DFT results

K5Cl3Br2 in C2/m, #12
functional: PBE
remark: without LO-TO splitting
highest phonon wavenumber at q = 0 (without LO–TO splitting): 147 cm-1

Sn2S3Se in Cm, #8, 2D slab, 2-layer slab
functional: PBEsol+D3(BJ)
remark: doubtful
ionisation energy: 6.15 eV

Hf6CN5 in C2/m
functional: SCAN
electronic density of states near the Fermi level (within about 0.4 eV): 0.255 states/eV per atom

AlGa2N3 in Fmm2, #42, 2D slab, layer count 1
functional: PBEsol0
ionisation energy: 6.51 eV

ScTaO4(100) surface in Cmmm, #65, slab thickness = 13.3 Å
functional: PBEsol
ionisation energy: 6.76 eV

GeSi2N4 in P2_1/m, #11, neutral Si vacancy (V_Si) (site 2 of 2), calculated in a cell of 28 atoms
functional: PBE
mean outward relaxation of the nearest neighbours around the defect: 0.109 Å
max. displacement of host atoms: 0.158 Å

hexagonal WN(11-20) surface in P-6m2, #187, slab thickness = 4.3 Å
functional: PBE
remark: doubtful: it includes the strain energy of another functional's geometry
surface energy σ: 1.88 J/m^2

InSb3Te6 in Pm, #6
functional: PET-OMAD-S+D3(BJ) (machine-learned potential)
bulk modulus: 49 GPa

rocksalt ZrN(001) surface, slab thickness = 20.5 Å
functional: PBEsol
mean nearest-neighbour distance: 2.238 Å
film thickness (nucleus to nucleus): 18.27 Å
shortest nearest-neighbor distance: 2.133 Å

GeBi2Te4 in R-3m, #166
functional: LDA
computed largest eigenvalue gap in the neighborhood of the Fermi level: 0.451 eV
computed HOMO-LUMO energy gap ΔE_HL: 0.451 eV
observed: band gap 0.2 eV (0 K)

corundum-type Ti2O3(0001) surface, slab thickness = 9.3 Å
functional: SevenNet-0 (machine-learned potential)
surface energy σ: 1.12 J/m^2

WCu in P4/mmm, #123
functional: PBE
lattice parameter along the a axis: 2.646 Å
c-axis length: 4.029 Å
mass per unit volume: 14.57 g/cm3
mean nearest-neighbour distance: 2.646 Å
shortest nearest-neighbor distance: 2.646 Å

W3MoSi8 in P2/m, #10, neutral W vacancy (V_W) (site 1 of 2), 24-atom supercell, referenced to the pure elements
functional: LDA
remark: doubtful: it includes the strain energy of another functional's geometry
formation energy: 3.55 eV

GaAlS3 in Cc
functional: PW91
orientationally averaged effective hole mass (harmonic average): 1.433 m₀

ZrSeTe in P3m1, #156, 2D slab, 3-layer slab
functional: r²SCAN+D3(BJ)
work function Φ: 4.98 eV

Ga2CO in P3m1, (11-20) surface, 6.6 Å film
functional: PBEsol
work function Φ: 5.19 eV

D022 TiAl3(100) surface in I4/mmm, #139, slab thickness = 7.6 Å
functional: PBEsol
mean nearest-neighbour distance: 2.701 Å
film thickness (nucleus to nucleus): 5.822 Å
shortest nearest-neighbor distance: 2.685 Å

CsCl-type LiAg(110) surface in Pm-3m, #221, slab thickness = 11.2 Å
functional: PBE
surface energy σ: 0.61 J/m^2

Ni2AsI(11-20) surface in P-6m2, #187, slab thickness = 5.6 Å
functional: LDA
electronic density of states near the Fermi level (within about 0.2 eV): 0.617 states/eV per atom

Ag, slab model of the (111) surface, about 9 Å thick, with copper in place of the outermost silver
functional: r2SCAN
computed band gap E_g: 0.00 eV

In2PAs in R3m, (11-20) surface, 10.7 Å film
functional: PBEsol+D3
remark: doubtful: it includes the strain energy of another functional's geometry
surface energy σ: 0.74 J/m^2

TiNbRu2 in P4/mmm, #123
functional: PBEsol
mean atomic volume: 14.7 Å3/atom

HfTiSi2(010) surface in Pmc2_1, #26, slab thickness = 5.1 Å
functional: PBEsol
surface energy σ: 2.57 J/m^2

Sb4S4BrI3 in Pm, #6
functional: LDA
computed largest eigenvalue gap in the neighborhood of the Fermi level: 1.363 eV
computed HOMO-LUMO energy gap ΔE_HL: 1.363 eV

Li3Ag3Sn2 in Pmmm, #47, Au atom occupying a Li lattice site (Au_Li) (next to 6 Ag, 2 Li and 4 Sn), on 1 of 12 sublattice sites
functional: PBE
electronic density of states near the Fermi level (within about 0.4 eV): 0.295 states/eV per atom

α-SnO in P4/nmm, under +1.2% of biaxial strain in the (001) plane
functional: r²SCAN+rVV10
electronic density of states near the Fermi level (within about 0.4 eV): 0.020 states/eV per atom

rocksalt CaS in Fm-3m, #225
functional: PBE
computed largest eigenvalue gap in the neighborhood of the Fermi level: 2.292 eV
computed HOMO-LUMO energy gap ΔE_HL: 2.292 eV
observed: band gap 4.41 eV

Ge2SeTe(010) surface in Cm, #8, slab thickness = 10.1 Å
functional: HSE06
computed direct band gap: 1.419 eV

MgZn5O6 in P3m1, neutral O vacancy (site 1 of 6), 36-atom cell
functional: HSE06@PBE
computed largest eigenvalue gap in the neighborhood of the Fermi level: 1.550 eV
computed HOMO-LUMO energy gap ΔE_HL: 1.550 eV

tetragonal LaC2 in I4/mmm, (001) surface, 19.6 Å film
functional: PBE+D3(BJ)
remark: doubtful: it includes the strain energy of another functional's geometry
surface energy σ: 1.05 J/m^2

B2 NiMn in Pm-3m, (110) surface, 8.1 Å film
functional: PBEsol
electronic density of states near the Fermi level (within about 0.2 eV): 0.675 states/eV per atom
spin polarization near the Fermi level: -13.80 %
max. atomic spin moment m_s: 3.561 μB

NaCl-type RbBr(110) surface, slab thickness = 7.4 Å
functional: PBE
surface energy σ: 0.20 J/m^2